ZnBe3Te4 in Pmn21, (230) surface; r2SCAN meta-GGA; ionization potential (IP) 5.55 eV
AlSbTe in Pnma, no. 62, (001) surface plane; r2SCAN+rVV10; ionization potential (IP) 4.98 eV